Simulation summary

With HSE06 hybrid DFT, we obtain for HfZr2Ga4 [Immm] a density of states N(E) averaged over approximately E_F ± 0.2 eV of 0.339 states/eV per atom.

With r2SCAN meta-GGA, we obtain for In3Al2P5 [R3m] (-2% biaxial strain in the (11-20) plane) a volume of 22.9 Å³/atom.

With GFN1-xTB (tight binding), we obtain for In6PAs5 [C222] a min. optical phonon freq. at Γ (imag. as negative) of 13.19 1/cm.

With HSE06 hybrid DFT, we obtain for In7Zn5 [Pmm2] (remark: doubtful) a density of states N(E) averaged over approximately E_F ± 0.4 eV of 0.352 states/eV per atom.

With DFT-LDA, we obtain for C12H9NOS2 [P21/c] (at 2 GPa) (remark: doubtful: the cell isn't fully relaxed) a calculated band-gap energy of 2.28 eV.

Calculations on Y3RuPb3Ge2 [P-62m] with r2SCAN meta-GGA yield a density of states N(E) averaged over approximately E_F ± 0.2 eV of 0.464 states/eV per atom.

Calculations on V2CoNiSi2 [P-4m2] (-1% biaxial strain in the (001) plane) with DFT (PBEsol) (remark: doubtful) yield a DOS spin polarization near E_F of 17.75 %.

Calculations on ZrTe2 [R-3m] with r2SCAN+D3(BJ) yield a density of 6.003 g cm⁻³, a ⟨d_NN⟩ of 2.904 Å, a cell parameter a of 3.984 Å, a c-axis length of 20.91 Å and an avg. NN distance at the Te site (3 neighbors) of 2.904 Å. When ZrTe2 (P-3m1) is measured, the density is 6.38 g/cm³.

Calculations on NbSe2 [P6_3/mmc] (uniaxial strain ∥ [1-100]: +3%) with r2SCAN+rVV10 yield a density of states N(E) averaged over approximately E_F ± 0.4 eV of 0.610 states/eV per atom.

With MS-B86bl, we obtain for TiMo3Al8 [Pm] a density of states N(E) averaged over approximately E_F ± 0.4 eV of 0.529 states/eV per atom.

Calculations on MgCdSeTe [R3m] (biaxial ε_∥ = -1%, (10-10) plane) with DFT (PBEsol) (remark: without LO-TO splitting) yield a highest Γ-point phonon frequency of 250 1/cm.

With DFT-LDA, we obtain for PuSe2 [P4/nmm] (+1.5% biaxial (001) strain at constant perpendicular cell length) a net spin moment of 1.64 μB per atom.